DFT results

r2SCAN+rVV10 gives In_3 on F-terminated TiN(111), F filling every site of the next N layer (most stable three-dimensional or standing geometry) (remark: an idealized termination) a shortest In-In bond length in the cluster of 2.92 Å, a minimum distance to surface F atoms of 2.95 Å, an overall charge state of the cluster from Bader charge analysis of 0.35 e, a Σm_Hirshfeld over the cluster atoms (spin only) of 2.6 Bohr magnetons and a binding energy of the cluster to the surface, relative to the free cluster in the same frozen geometry (positive if bound) of 0.45 eV.
PBEsol on r2SCAN geometries gives an In_Al center in NbAl3 in I4/mmm, tetragonal (most favorable crystallographically distinct site, rich conditions limited only by the pure elements or spontaneous vacancies, no other intermetallics or compounds included) (remark: not checked against measurements) a solution energy of In under Nb-rich conditions, relative to bulk In of 0.29 eV and a solution energy of In under Al-rich conditions, relative to bulk In of 0.86 eV.
r2SCAN+rVV10 gives the removal of one surface atom as WO2F2(g) on initially bare monoclinic WO3(001), after adsorbing 5.5 HF per nm² (1.08 nm² cell) (remark: not checked against measurements; an upper bound) a removal energy at the easiest site found, with any ligands taken from the surface of 4.68 eV.
r²SCAN gives an ordered alloy formed by replacing 1 out of every 16 W atoms with Ge in W in Im-3m, cubic (W15Ge cell in Pm-3m, no net charge, uniaxial-stress tension in [100], other stress components zero) a tensile Cauchy stress σ at a strain of 15% of 25.6 GPa, a tensile Cauchy stress σ at a strain of 16.2% of 25.3 GPa and a tensile Cauchy stress σ at a strain of 17.5% of 24.4 GPa.
RPBE//rev-vdW-DF2 gives CH3CCH_ads on iridium (100) (remark: the same calculation in rev-vdW-DF2 missed its lab check) a surface binding energy of the adsorbate, Eb (negative if bound) of -2.73 eV and a formation energy w.r.t. CH4(g) + H2(g) of 2.23 eV.
r2SCAN molecular dynamics gives the recoil ejection of F from the surface of fluorinated bixbyite In2O3(111), with 10.1 F per nm² (kick along the outward normal to the F atom, which has 1 F-In bond to the surface and is outermost, 1.78 nm² cell at 0 K, one trajectory after a recoil of 4.362 eV) a backward pull on the F atom 8.41 fs into the trajectory of 2.78 eV/Å, a backward pull on the F atom 18.72 fs into the trajectory of 2.01 eV/Å, a backward pull on the F atom 31.9 fs into the trajectory of 1.07 eV/Å, a backward pull on the F atom 45.11 fs into the trajectory of 0.48 eV/Å and a backward pull on the F atom 62.72 fs into the trajectory of 0.19 eV/Å.
harmonic transition-state theory on rev-vdW-DF2 predicts that Al(acac)(CH3)* → Al(CH3)* + acac* on the Al/Ru-terminated RuAl(110) surface (acac: acetylacetonate) (remark: this method missed its lab check on barriers; DFT didn't follow the whole path) has a log₁₀ of the forward rate constant kf (s⁻¹) at 200 °C of 6.2, a log₁₀ of the forward rate constant kf (s⁻¹) at 300 °C of 7.6, a log₁₀ of the forward rate constant kf (s⁻¹) at 400 °C of 8.6 and a log10 kb (s⁻¹ per site, unit coverages) at 300 °C of 11.6.
HISS + one-dimensional multiphonon theory with HSE06 coupling predicts that Sn on Hf's site next to interstitial H in monoclinic HfO2 in P21/c (net spin 1 μB at charge 0 and 0 μB at charge -1, in a metastable form at charge 0) (remark: one charge is never the lowest (negative U); it has rearranged away from the named sites; one vibration describes it poorly; the host also self-traps holes; other routes probably dominate; depends on where the coupling is taken; such values missed their lab check badly, and real capture can be far faster) has a direct multiphonon-emission cross section for valence-band hole capture at 300 K, q = -1 of 6.9e-18 cm².
r2SCAN+rVV10 gives MgCp2 adsorbed on bare hexagonal La2O3(0001) (molecularly adsorbed at 0.83 per nm²) (remark: partly dissociated, with a bond stretched by over 18%) a surface distortion energy of 0.99 eV, an adsorbate preparation energy of 2.84 eV, an interaction energy between the deformed adsorbate and the deformed surface of -5.08 eV and a non-local van der Waals contribution to the adsorption energy of -0.63 eV.
harmonic transition-state theory on optB88-vdW//rev-vdW-DF2 gives MoCl4* → MoCl3* + Cl* on Mo(321) precovered with 7.2 Cl/nm² (surface cell area 1.11 nm²) (remark: the same calculation in rev-vdW-DF2 missed its lab check on clean surfaces' barriers; the layer rearranges into a higher form than its reference, and a lower one may exist; an adsorbed state may be short-lived; it may split as it lands; the saddle has no imaginary mode on a rigid slab; the saddle is mainly another motion than the bond's breaking; may be too fast, as any rise to the separated fragments isn't counted) a log₁₀ of the forward rate constant kf (s⁻¹) at 200 °C of 12.3, a log₁₀ of the forward rate constant kf (s⁻¹) at 300 °C of 12.3 and a log₁₀ of the forward rate constant kf (s⁻¹) at 400 °C of 12.3.
DD-PBE0 on HSE06 geometries predicts that N on O's site next to Zr on Si's site in alpha-quartz SiO2 in P3221 (charge +2, spin 1/2, about C1 symmetry, nucleus: O with 2 Si at 1.58 to 1.61 Å, 3.45 Å from the atom with the most spin) has an a_iso(¹⁷O) of -2.05 MHz, an anisotropic ¹⁷O hyperfine coupling constant b (A∥ = a + 2b) of -2.01 MHz, a CQ(¹⁷O) of -5.33 MHz and a spin density integrated over the atom's Voronoi cell of 0.009 electrons.
ωB97M-V//ωB97X-D3(BJ) predicts that the ligand redistribution TiH3Cl(g) + BH3(g) → TiH4(g) + BH2Cl(g) (remark: not checked against measurements) has an enthalpy change from reactants to products at 298 K of 110.7 kJ mol⁻¹, a Gibbs free energy of reaction at 100 °C and 1 bar of 111.2 kJ mol⁻¹, a Gibbs free energy of reaction at 200 °C and 1 bar of 111.4 kJ mol⁻¹, a Gibbs free energy of reaction at 300 °C and 1 bar of 111.6 kJ mol⁻¹ and a Gibbs free energy of reaction at 400 °C and 1 bar of 111.8 kJ mol⁻¹.